Within r2SCAN+rVV10, Br2 adsorbed on Si(100)-(2×1), with one OH and one H on each dimer, and every OH on the same side of the row (coverage 0.85 per nm², reacted: split into 2 × Br (on Si), 1 Br-Br bond opened) (remark: not checked against measurements; other products may be lower) is found to have an adsorption energy with surface reaction, referenced to the gas-phase molecule (exothermic negative) of -2.89 eV.
A Mg-site vacancy adjacent to a H interstitial in magnesium oxide (charge +1, spin 1, about Cs symmetry, nucleus: O with 6 Mg at 2.05 to 2.14 Å, 5.9 Å from the atom with the most spin) was studied in HSE06 (remark: HSE06, which gave the structure, may spread the hole too far), where its principal component of A(¹⁷O) with the smallest absolute value equals 1.80 MHz, its ¹⁷O HFC principal value A_ii (second largest in magnitude) equals 1.82 MHz, its oxygen-17 hyperfine interaction tensor eigenvalue farthest from zero equals -6.10 MHz and its core correction A_1c to the ¹⁷O Fermi-contact hyperfine coupling equals 2.12 MHz.
Within LAK on r2SCAN geometries, an H atom (of a hydroxyl; nearest O at 0.966 and 2.44 Å; its O has Ga at 1.89 Å (which has 4 O), Zn at 1.97 Å (4 O)) at an O vacancy holding two H (charge +2; as one H on metal and a hydroxyl; the missing O was bonded to 2 Ga and 1 Zn; nearest metals Ga at 1.7 Å, Ga at 1.9 Å, In at 4.0 Å, Ga at 4.0 Å and Zn at 4.2 Å) in reduced-density amorphous InGaZnO4 (ρ = 5.24 g cm⁻³) (remark: such values missed their lab check, which had only other elements; a learned potential made the glass) is found to have a ²H quadrupolar coupling constant (C_Q) of 0.297 MHz and a quadrupole asymmetry parameter η of 0.08.
AlCl-covered Ru(0001) (surface cell area 1.02 nm²) was studied in optB88-vdW//rev-vdW-DF2 (remark: not checked against measurements; at best metastable in rev-vdW-DF2; lies above a mixture of thinner and denser layers in rev-vdW-DF2), where its mean adsorption energy per adsorbate at 10.8 per nm² (negative values mean binding) equals -2.87 eV.